{"formula": "reaction Ir(EtCp)(chd)* + O* → Ir(cyclo[CH2CHCHCHCHCH])(EtCp)* + OH* on Ir(111) precovered with 7.4 O per nm²", "case": "1.61 nm² cell, chd: 1,3-cyclohexadiene", "xc": "r²SCAN+rVV10//rev-vdW-DF2", "remark": "the same calculation in rev-vdW-DF2 missed its lab check on clean surfaces' barriers; includes a transfer of charge that depends on the cell, and is probably overstated; an adsorbed state may be short-lived; the barrier may be too high, as the path starts above the reactants' lowest state", "E_TS − E_IS, with the reactants adsorbed separately as the initial state [eV]": 1.06}
{"formula": "surface reaction CH3OH(ads) + O(ads) → CH3O(ads) + OH(ads) on Mo(111)", "xc": "optB88-vdW//rev-vdW-DF2", "remark": "the same calculation in rev-vdW-DF2 missed its lab check; a lower minimum lies just before the saddle; the top lies below the separated reactants or products", "E_TS − E_IS, with the reactants adsorbed separately as the initial state [eV]": -0.31}
{"formula": "reaction Ru(Me-amd)* + O* → Ru* + CH3NC(CH3)(O)NCH3* on Ru(10-15)", "case": "Me-amd: N,N'-dimethylacetamidinate", "xc": "optB88-vdW//rev-vdW-DF2", "remark": "the same calculation in rev-vdW-DF2 missed its lab check; the saddle has no imaginary mode on a rigid slab; the saddle is only one stage's, and another may be higher; the barrier may be too low, as DFT didn't follow the whole path; DFT didn't follow the whole path", "E_TS − E_IS, with the reactants adsorbed separately as the initial state [eV]": 2.51}
{"formula": "reaction RhCp(CO)2* + O* → RhCp(CO)* + CO2* on Rh(111) precovered with 5.1 O per nm²", "case": "1.57 nm² surface supercell", "xc": "r²SCAN+rVV10//rev-vdW-DF2", "remark": "the same calculation in rev-vdW-DF2 missed its lab check on clean surfaces' barriers; the barrier may be too high, as the path starts above the reactants' lowest state; the slab's lower magnetic state isn't used", "E_TS − E_IS, with the reactants adsorbed separately as the initial state [eV]": 1.46}